First-principles data

According to an independent-particle absorption spectrum (r²SCAN, shifted to HSE06's gap), LiCaAlN2 [P3m1] has an ion-clamped dielectric constant within the independent-particle approximation (IPA) of 4.74, a Δn(ω→0) in the IPA of 0.058, a long-wavelength refractive index (IPA) of 2.18, an Abbe value of 20.7, a polarization anisotropy of the absorption onset of 0.61 eV and a calculated offset of the absorption edge above E_g of 0.30 eV.